Q: What does DFT-r2SCAN give for cubic GaLu3N (Pm-3m)?
A: The bulk modulus is 107 GPa.